DFT results

With r2SCAN+rVV10, we obtain for Pr2O2Te (103)/GaAs (110) a work of separation of 0.594 J/m², a shortest distance across of 1.95 Å and an interface dipole of -1.06 eV.
Calculations on Fd-3m Si(110) on I-42d ZnGeP2(110) with r2SCAN+rVV10 yield a work of separation of 2.80 J/m², a shortest distance across of 2.25 Å and an interface dipole of 0.129 eV.
With r2SCAN+rVV10, we obtain for AlB2 (10-11)/Ni (110) a work of separation of 3.93 J/m², a shortest distance across of 1.90 Å and a contact potential of 0.210 eV.
With r2SCAN+rVV10, we obtain for Hf (0001)/hexagonal GaN (11-20), lattice match 4 (remark: this method failed a lab check: work of separation) a work of separation of 3.25 J/m².
Calculations on Pt (100)/As2S3 (010) with r2SCAN+rVV10 (remark: this method failed a lab check: work of separation) yield a work of separation of 1.75 J/m².
With r2SCAN+rVV10, we obtain for Ca2Si (011)/CuGaS2 (110) a work of separation of 1.58 J/m², a shortest distance across of 2.37 Å and an interface dipole of -2.50 eV.
With r2SCAN+rVV10, we obtain for Be (0001)/ZrSiO4 (100) (remark: this method failed a lab check: work of separation) a work of separation of 0.633 J/m².
With r2SCAN+rVV10, we obtain for Fm-3m Au(111) on P-4m2 Si3Ge(112) [diamond structure (110)] (remark: this method failed a lab check: work of separation) a work of separation of 2.33 J/m².